{"compound": "tetragonal ScYN2 (110) surface", "space_group": "P4/mmm, #123", "system": "film thickness 7.1 Å", "method": "DFT (PBE)", "E_vac − E_CBM [eV]": 2.98}
{"compound": "stishovite (silica)", "system": "(001) slab, film thickness 5.4 Å", "method": "r2SCAN+D3(BJ)-ATM", "E_vac − E_CBM [eV]": 3.07, "observed": "SiO2 (phase not stated): electron affinity 0.9 eV"}
{"compound": "Bi3SbTe6", "system": "freestanding sheet", "method": "PBEsol+D3(BJ)", "E_vac − E_CBM [eV]": 4.56}
{"compound": "rhombohedral ScLiS2 (11-20) surface", "space_group": "R-3m, #166", "system": "film thickness 3.7 Å", "method": "optB88-vdW", "E_vac − E_CBM [eV]": 3.47}